Simulation summary

1. monoclinic HfO2 (space group P21/c), point defect Sr(Hf), net spin 1 μB at charge -1 and 0 μB at charge -2: r²SCAN (remark: one charge is never the lowest (negative U); this method missed its lab check) charge-state transition level (-/2-) referenced to the VBM 0.45 eV, charge-state transition level (-/2-) under the CBM 4.14 eV
2. Cl substituting for an inner N atom in freestanding single-layer MoSi2N4: dielectric-dependent range-separated hybrid r2SCAN (remark: such values missed their lab check) charge-state transition level (+/0) referenced to the VBM 1.18 eV, charge-state transition level (+/0) under the CBM 1.67 eV, vacuum-aligned ε(+1/0) -4.84 eV